DFT results

GaZnON (P1) was studied in r²SCAN, where its formation energy equals -1.1 eV per atom.
Within r2SCAN+rVV10, AgBaTe2Se4 (I-42m) is found to have a formation energy of -0.6 eV per atom.
Within r2SCAN+rVV10, guanine (C5H5N5O) (P21/c) is found to have a formation energy of -0.2 eV per atom.
Within r²SCAN, In2ZnLa4 (R-3m) is found to have a formation energy of -0.4 eV per atom.